[VASP (PBEsol)] MgTe, doped with 10^17.65 cm⁻³ Li, grown at 680 °C with anion share 1 (remark: in holes, at the solubility limit): log10 of the doping limit in cm⁻³ = 17.01